Calculated properties

## Sr2FeF6 [P21/c]
r2SCAN+U results
rms displacement of Sr along the a axis at 298 K: 0.117 Å
square root of the b-axis mean-square displacement of Sr at 298 K: 0.091 Å
root mean square atomic displacement (Sr, ∥ c, 298 K): 0.108 Å
rms displacement of Fe along the a axis at 298 K: 0.104 Å
square root of the b-axis mean-square displacement of Fe at 298 K: 0.093 Å
root mean square atomic displacement (Fe, ∥ c, 298 K): 0.110 Å

## thallium(I) iodate (TlIO3) [R3m]
DFT-r2SCAN results
root mean square atomic displacement (Tl, ∥ c, 298 K): 0.170 Å
square root of the mean-square displacement (MSD) of Tl along an axis normal to c at 298 K: 0.181 Å
root mean square atomic displacement (I, ∥ c, 298 K): 0.106 Å
square root of the mean-square displacement (MSD) of I along an axis normal to c at 298 K: 0.109 Å
root mean square atomic displacement (O, ∥ c, 298 K): 0.179 Å
square root of the mean-square displacement (MSD) of O along an axis normal to c at 298 K: 0.192 Å

## LaAg3Se3 [R-3]
r2SCAN+rVV10 results
root mean square atomic displacement (Ag, ∥ c, 298 K): 0.145 Å
square root of the mean-square displacement (MSD) of Ag along an axis normal to c at 298 K: 0.155 Å
root mean square atomic displacement (La, ∥ c, 298 K): 0.106 Å
square root of the mean-square displacement (MSD) of La along an axis normal to c at 298 K: 0.102 Å
root mean square atomic displacement (Se, ∥ c, 298 K): 0.116 Å
square root of the mean-square displacement (MSD) of Se along an axis normal to c at 298 K: 0.114 Å

## K2AgF4 [P21/c]
DFT-r2SCAN results
rms displacement of K along the a axis at 298 K: 0.131 Å
square root of the b-axis mean-square displacement of K at 298 K: 0.144 Å
root mean square atomic displacement (K, ∥ c, 298 K): 0.123 Å
rms displacement of Ag along the a axis at 298 K: 0.115 Å
square root of the b-axis mean-square displacement of Ag at 298 K: 0.115 Å
root mean square atomic displacement (Ag, ∥ c, 298 K): 0.117 Å

## K3CuS2 [R-3c]
r2SCAN+rVV10 results
root mean square atomic displacement (K, ∥ c, 298 K): 0.165 Å
square root of the mean-square displacement (MSD) of K along an axis normal to c at 298 K: 0.160 Å
root mean square atomic displacement (Cu, ∥ c, 298 K): 0.128 Å
square root of the mean-square displacement (MSD) of Cu along an axis normal to c at 298 K: 0.150 Å
root mean square atomic displacement (S, ∥ c, 298 K): 0.128 Å
square root of the mean-square displacement (MSD) of S along an axis normal to c at 298 K: 0.158 Å

## Rb2TlBi [P21/m]
r2SCAN+rVV10 results
rms displacement of Bi along the a axis at 298 K: 0.179 Å
square root of the b-axis mean-square displacement of Bi at 298 K: 0.150 Å
root mean square atomic displacement (Bi, ∥ c, 298 K): 0.178 Å

## Ba2NbVO6 [I4/mmm]
r2SCAN+U results
root mean square atomic displacement (Ba, ∥ c, 298 K): 0.073 Å
square root of the mean-square displacement (MSD) of Ba along an axis normal to c at 298 K: 0.077 Å
root mean square atomic displacement (Nb, ∥ c, 298 K): 0.053 Å
square root of the mean-square displacement (MSD) of Nb along an axis normal to c at 298 K: 0.056 Å
root mean square atomic displacement (V, ∥ c, 298 K): 0.057 Å
square root of the mean-square displacement (MSD) of V along an axis normal to c at 298 K: 0.059 Å

## BiGaRuO6 [P42nm]
DFT-r2SCAN results
root mean square atomic displacement (Bi, ∥ c, 298 K): 0.051 Å
square root of the mean-square displacement (MSD) of Bi along an axis normal to c at 298 K: 0.061 Å
root mean square atomic displacement (Ga, ∥ c, 298 K): 0.055 Å
square root of the mean-square displacement (MSD) of Ga along an axis normal to c at 298 K: 0.068 Å
root mean square atomic displacement (Ru, ∥ c, 298 K): 0.047 Å
square root of the mean-square displacement (MSD) of Ru along an axis normal to c at 298 K: 0.053 Å

## CaHf(BO3)2 [R-3]
DFT-r2SCAN results
root mean square atomic displacement (Ca, ∥ c, 298 K): 0.080 Å
square root of the mean-square displacement (MSD) of Ca along an axis normal to c at 298 K: 0.086 Å
root mean square atomic displacement (Hf, ∥ c, 298 K): 0.071 Å
square root of the mean-square displacement (MSD) of Hf along an axis normal to c at 298 K: 0.063 Å
root mean square atomic displacement (B, ∥ c, 298 K): 0.082 Å
square root of the mean-square displacement (MSD) of B along an axis normal to c at 298 K: 0.070 Å

## Cu2SiTe3 [Cc]
r2SCAN+rVV10 results
rms displacement of Cu along the a axis at 298 K: 0.126 Å
square root of the b-axis mean-square displacement of Cu at 298 K: 0.123 Å
root mean square atomic displacement (Cu, ∥ c, 298 K): 0.126 Å
rms displacement of Si along the a axis at 298 K: 0.097 Å
square root of the b-axis mean-square displacement of Si at 298 K: 0.099 Å
root mean square atomic displacement (Si, ∥ c, 298 K): 0.101 Å

## Ni2O(SO4) [C2/m]
r2SCAN+U results
rms displacement of O along the a axis at 298 K: 0.111 Å
square root of the b-axis mean-square displacement of O at 298 K: 0.101 Å
root mean square atomic displacement (O, ∥ c, 298 K): 0.118 Å

## Sr3MgIrO6 [R-3c]
DFT-r2SCAN results
root mean square atomic displacement (O, ∥ c, 298 K): 0.082 Å
square root of the mean-square displacement (MSD) of O along an axis normal to c at 298 K: 0.085 Å

## CaMg2Ti2O7 [Cmc21]
DFT-r2SCAN results
rms displacement of Ti along the a axis at 298 K: 0.064 Å
square root of the b-axis mean-square displacement of Ti at 298 K: 0.067 Å
root mean square atomic displacement (Ti, ∥ c, 298 K): 0.066 Å
rms displacement of O along the a axis at 298 K: 0.074 Å
square root of the b-axis mean-square displacement of O at 298 K: 0.075 Å
root mean square atomic displacement (O, ∥ c, 298 K): 0.075 Å

## V9S8 [P1]
DFT-r2SCAN results
rms displacement of V along the a axis at 298 K: 0.074 Å
square root of the b-axis mean-square displacement of V at 298 K: 0.076 Å
root mean square atomic displacement (V, ∥ c, 298 K): 0.070 Å
rms displacement of S along the a axis at 298 K: 0.077 Å
square root of the b-axis mean-square displacement of S at 298 K: 0.077 Å
root mean square atomic displacement (S, ∥ c, 298 K): 0.077 Å

## Ti2FePtSb2 [I-42d]
DFT-r2SCAN results
root mean square atomic displacement (Sb, ∥ c, 298 K): 0.064 Å
square root of the mean-square displacement (MSD) of Sb along an axis normal to c at 298 K: 0.064 Å

## KGaPH [P3m1]
DFT-r2SCAN results
root mean square atomic displacement (H, ∥ c, 298 K): 0.144 Å
square root of the mean-square displacement (MSD) of H along an axis normal to c at 298 K: 0.193 Å